First-principles data

The O_N defect (site 4 of 7) in TiZr2Hf4N7 (R3m) (14.3% O) was studied in HSE12s, where its mean density of states in a window of roughly ±0.4 eV centred on E_F equals 0.295 states/eV per atom. Ru2Mo5MnC4N4 (Cm) (middle pair) was studied in DFT-PBEsol, where its mean density of states in a window of roughly ±0.4 eV centred on E_F equals 0.564 states/eV per atom.